Calculated properties

Crystal & Space group & Case & Theory & Remark & Result & expt. \\
\hline
cadmium telluride & - & - & PBEsol & - & unit-cell parameter a 6.490 angstrom; crystallographic density D_x 5.833 g/cm^3; average nearest-neighbor distance 2.810 angstrom; minimum atomic pair distance r_min 2.810 angstrom & a = 6.481 Å (zincblende, 300 K), density = 5.8 g/cm³ (zinc blende) \\
Hf4CNS2 & P-3m1 & neutral N vacancy, 32-atom cell, from the pure elements & SevenNet-l3i5 (machine-learned potential) & - & E_form 3.1 eV & - \\
InAl2AsSb2 & Cm, no. 8 & - & PBE & - & calculated direct band gap 0.382 eV & - \\
Ca4Te3Se & Pm-3m, no. 221 & neutral Te antisite on the Ca site (next to 6 Te), supercell size: 32 atoms, reference: pure elements & PBEsol & - & E_form 5.7 eV & - \\
PbSnS2 & P21/m & sheet, 1 layer & LDA & doubtful & CBM depth below vacuum 3.7 eV & - \\
silver & - & (001)-oriented slab, around 10 angstroms thick, outermost silver swapped out for iron & r2SCAN & - & net spin moment 1.3 μB/atom & - \\
Ta2WN3 & P-62m, no. 189 & - & PET-MAD-S 1.6 (machine-learned potential) & - & C44 174.4 GPa & - \\
Al2In4P2As3Sb & P1, no. 1 & - & PBE & - & cell volume per atom 27 Å3/atom & - \\
ScGaAl2S6 & R3 & Pb substituting for Al (site 2 of 2), 1 in 6 & PET-MAD-S 1.6 (machine-learned potential) & - & substitution energy 2.4 eV & - \\
GeSi2N4 & P2_1/m, no. 11 & (010) facet, slab thickness = 7.4 Å & PBE+D3 & doubtful: it includes the strain energy of another functional's geometry & surface formation energy 2.7 J m⁻² & - \\
SiAl7 & P4/mmm, no. 123 & Hg-on-Si substitution, site fraction 1/8 & PBEsol & - & substitution energy 0.2 eV & - \\
Zn2SSe & P-4m2 & Cd substituting for Zn (next to 4 S), 1 in 16 & HSE06@PBE & - & calculated widest DOS gap near the Fermi level E_F 2.574 eV; calculated ε(lowest unoccupied) − ε(highest occupied) 2.574 eV & - \\